Calculated properties

crystal & symmetry & theory & result \\
\hline
cubic Mn₃Se₄ (manganese selenide) & Fd-3m, cubic & DFT-r2SCAN & net magnetization 1.9 Bohr magnetons per atom \\
orthorhombic barium uranate(IV) & Pnma, orthorhombic & DFT-r2SCAN & volume 17 Å3/atom \\
CdZnBe2Te4 & I-42m & DFT-HSE06 & calculated band-gap energy 2.5 eV \\
double perovskite Sr₂CuIrO₆ & - & DFT-r2SCAN & calculated band-gap energy 0.3 eV \\